Computed values

When a kink in the A-type step on the (111) surface of Ni (space group Fm3̄m) (from the unreconstructed (659) vicinal surface, kink spacing 8.6 Å, terrace width 8.1 Å) is calculated with RPBE on rescaled PBEsol geometries (remark: the same calculation in r2SCAN+rVV10 missed its lab check), the kink energy is 149 meV, the average thermal kink spacing estimated at 25 °C for non-interacting kinks is 41 nm, the average thermal kink spacing estimated at 200 °C for non-interacting kinks is 5.0 nm and the average thermal kink spacing estimated at 400 °C for non-interacting kinks is 1.9 nm.